Calculated properties

Ba₂Sr₂Ca₃ (P-1) by SOGGA => density of states N(E) averaged over approximately EF ± 0.2 eV 1.317 states/eV per atom
TiNb, (110) film, about 10 Å thick, with Al for the outermost Nb by DFT (LDA) => density of states N(E) averaged over approximately EF ± 0.2 eV 1.304 states/eV per atom
Pd₆CuAl₂ (Fmmm), (100) slab, 8.0 Å thick by DFT (r2SCAN) => density of states N(E) averaged over approximately EF ± 0.2 eV 0.310 states/eV per atom
NbV₆Mo₂, thin (001)-oriented layer, with a thickness of about 9 Å, orientation given in the ordered crystal's own axes by DFT (r2SCAN) => density of states N(E) averaged over approximately EF ± 0.2 eV 1.296 states/eV per atom
Mg4PdAl (I422), (100) surface, 13.4 Å film by r2SCAN+rVV10 => density of states N(E) averaged over approximately EF ± 0.2 eV 0.411 states/eV per atom
Ge₂Te₃ (R-3m), (11-20) slab, 10.1 Å thick by DFT (PBEsol) => density of states N(E) averaged over approximately EF ± 0.2 eV 0.439 states/eV per atom
Hf₄GePN₂ (P-6m2), (11-20) slab, 6.6 Å thick by hybrid DFT (HSE06) => density of states N(E) averaged over approximately EF ± 0.2 eV 0.444 states/eV per atom
URu₂Si₂ (I4/mmm), (100) slab, 6.2 Å thick by DFT (LDA) (remark: not the ground state) => density of states N(E) averaged over approximately EF ± 0.2 eV 2.090 states/eV per atom, spin polarization near EF 62.54 %, highest spin magnetic moment among all atomic sites 1.885 Bohr magnetons
Sc₃Se₂S (Immm) by DFT (PBEsol) => density of states N(E) averaged over approximately EF ± 0.2 eV 0.521 states/eV per atom, modulus of rigidity (Hill average) 48.83 GPa, E_VRH 125.0 GPa, Hill-averaged Poisson ratio 0.279, polycrystalline longitudinal sound velocity 5.776 km s⁻¹, polycrystalline transverse sound velocity 3.196 km s⁻¹
Nb₈Ni (I4/mmm) by r2SCAN+rVV10 => density of states N(E) averaged over approximately EF ± 0.2 eV 0.932 states/eV per atom
Pd5Au (Cmmm), (100) surface, 7.8 Å film by DFT (PBEsol) => density of states N(E) averaged over approximately EF ± 0.2 eV 1.851 states/eV per atom
Nb4AlSiC2 (P-6m2), (11-20) surface, 7.8 Å film by DFT (PBEsol) => density of states N(E) averaged over approximately EF ± 0.2 eV 0.607 states/eV per atom